Calculated properties

compound, symmetry, case, functional, remark, substitution energy [eV]
GeAs2Te4, R-3m, "Cu dopant on a Ge site (Cu_Ge), 1 in every 4 substituted", DFT-LDA, doubtful: it includes the strain energy of another functional's geometry, 0.4